{"formula": "interstitial H in amorphous InGaZnO4 of low density (5.53 g/cm³)", "case": "mean over sites", "xc": "DFT (r2SCAN)", "remark": "a learned potential made the glass; not checked against measurements", "minimum activation energy for a single proton jump to another O, charge state +1 [eV]": 0.67}
{"formula": "interstitial H in amorphous In-Zn oxide (In:Zn = 1:1)", "case": "mean over 9 sites with 2 In + 1 Zn around the hydroxyl's O", "xc": "hybrid DFT (HSE06)", "remark": "a learned potential made the glass; not checked against measurements", "minimum activation energy for a single proton jump to another O, charge state +1 [eV]": 0.63}
{"formula": "hydrogen interstitial (H_i) in a-In-Ga-Zn-O with In:Ga:Zn = 3:1:2", "case": "mean of the values at the individual sites", "xc": "DD-PBE0", "remark": "a learned potential made the glass; not checked against measurements", "minimum activation energy for a single proton jump to another O, charge state +1 [eV]": 0.70}